Computed values

TiS2 (P63/mmc) by r2SCAN+rVV10 -> axial strain εa (%) at a volume strain of 1% 0.11, linear strain along c (%) per 1% increase in volume 0.78
monoclinic Cl2NiO6Se2Sr2 (#14) by r2SCAN+U -> axial strain εa (%) at a volume strain of 1% 0.19, percentage b-axis strain at 1% volumetric strain 0.34, linear strain along c (%) per 1% increase in volume 0.44
tetragonal Ga6Tb (#125) by DFT-r2SCAN -> axial strain εa (%) at a volume strain of 1% 0.40, linear strain along c (%) per 1% increase in volume 0.20
orthorhombic Ga2O4Zn (#74) by DFT-r2SCAN -> axial strain εa (%) at a volume strain of 1% 0.36, percentage b-axis strain at 1% volumetric strain 0.33, linear strain along c (%) per 1% increase in volume 0.31
B2S3 (P21/c) by r2SCAN+rVV10 -> axial strain εa (%) at a volume strain of 1% 0.58, percentage b-axis strain at 1% volumetric strain 0.14, linear strain along c (%) per 1% increase in volume 0.24
orthorhombic AlCu (#51) by DFT-r2SCAN -> axial strain εa (%) at a volume strain of 1% 0.41, percentage b-axis strain at 1% volumetric strain 0.24, linear strain along c (%) per 1% increase in volume 0.35
orthorhombic LaPtSi2 (#63) by DFT-r2SCAN -> axial strain εa (%) at a volume strain of 1% 0.39, percentage b-axis strain at 1% volumetric strain 0.27, linear strain along c (%) per 1% increase in volume 0.35
rhombohedral Al8C3N4 (#166) by DFT-r2SCAN -> axial strain εa (%) at a volume strain of 1% 0.34, linear strain along c (%) per 1% increase in volume 0.33
hexagonal MoRu3 (#194) by DFT-r2SCAN -> axial strain εa (%) at a volume strain of 1% 0.35, linear strain along c (%) per 1% increase in volume 0.30
tetragonal LaSbTe (#129) by r2SCAN+rVV10 (remark: In frozen waves, with the same functional and other k-points, the mode nearest to the one at 112i cm⁻¹ lies at 67i, so that frequency is doubtful) -> axial strain εa (%) at a volume strain of 1% 0.29, linear strain along c (%) per 1% increase in volume 0.43
tetragonal BaNi2P4 (#139) by DFT-r2SCAN -> axial strain εa (%) at a volume strain of 1% 0.31, linear strain along c (%) per 1% increase in volume 0.37
Zn2Mo3O8 (P63mc) by r2SCAN+U -> axial strain εa (%) at a volume strain of 1% 0.25, linear strain along c (%) per 1% increase in volume 0.50
hexagonal BaCa2In6O12 (#174) by DFT-r2SCAN -> axial strain εa (%) at a volume strain of 1% 0.36, linear strain along c (%) per 1% increase in volume 0.28
ZrPt (Cmcm) by DFT-r2SCAN -> axial strain εa (%) at a volume strain of 1% 0.52, percentage b-axis strain at 1% volumetric strain 0.32, linear strain along c (%) per 1% increase in volume 0.16
orthorhombic Al12CoFe (#38) by DFT-r2SCAN -> axial strain εa (%) at a volume strain of 1% 0.39, percentage b-axis strain at 1% volumetric strain 0.29, linear strain along c (%) per 1% increase in volume 0.32
tetragonal CoPd2 (#139) by DFT-r2SCAN -> axial strain εa (%) at a volume strain of 1% 0.31, linear strain along c (%) per 1% increase in volume 0.38
tetragonal F6NaNiRb2 (#139) by r2SCAN+U -> axial strain εa (%) at a volume strain of 1% 0.31, linear strain along c (%) per 1% increase in volume 0.37
BaPd2Sb2 (I4/mmm) by r2SCAN+rVV10 -> axial strain εa (%) at a volume strain of 1% 0.31, linear strain along c (%) per 1% increase in volume 0.37
rhombohedral ordered Mg0.8Zn0.2Se (#160) by r2SCAN+rVV10 -> axial strain εa (%) at a volume strain of 1% 0.34, linear strain along c (%) per 1% increase in volume 0.32
orthorhombic B2Ir2Pr (#70) by DFT-r2SCAN -> axial strain εa (%) at a volume strain of 1% 0.40, percentage b-axis strain at 1% volumetric strain 0.28, linear strain along c (%) per 1% increase in volume 0.32
monoclinic AsBePSn (#9) by DFT-r2SCAN -> axial strain εa (%) at a volume strain of 1% 0.33, percentage b-axis strain at 1% volumetric strain 0.34, linear strain along c (%) per 1% increase in volume 0.33
wurtzite-derived N4WZn3 by DFT-r2SCAN -> axial strain εa (%) at a volume strain of 1% 0.33, percentage b-axis strain at 1% volumetric strain 0.34, linear strain along c (%) per 1% increase in volume 0.32
delafossite CuO2Y (#166) by DFT-r2SCAN -> axial strain εa (%) at a volume strain of 1% 0.42, linear strain along c (%) per 1% increase in volume 0.16
HgGa4As4Se (R3m) by r2SCAN+rVV10 -> axial strain εa (%) at a volume strain of 1% 0.36, linear strain along c (%) per 1% increase in volume 0.28